Computed values

Formula, Space group, Case, Functional, Remark, Surface energy [J/m²]
In4AlN2As3, R3m, "(11-20) surface, 5.9 Å thick", HSE06, doubtful: it includes the strain energy of another functional's geometry, 0.51
AgCu4, P4/mmm, "(110) surface, 7.6 Å film", LDA, doubtful: it includes the strain energy of another functional's geometry, 1.70
RaSrCdSb2, Cmc21, "(0 1 0) surface, 9.4 Å thick", PBEsol, -, 0.52
KAuBr3, C2/m, "(1 0 0) surface, 5.4 Å thick", optB88-vdW, doubtful: it includes the strain energy of another functional's geometry, 0.28
VS, Pnma, "(0 1 0) surface, 6.3 Å thick", PBEsol, -, 1.23
Pd3Au3Cu2, Immm, "(1 0 0) surface, 7.8 Å thick", r2SCAN, -, 1.56
Zn5S2SeTe2, I-4m2, "(100) surface, 6.1 Å film", r2SCAN+rVV10, -, 0.53
Rb2AgCl7, C2/m, "(1 0 0) surface, 10.0 Å thick", HISS, doubtful: it includes the strain energy of another functional's geometry, 0.13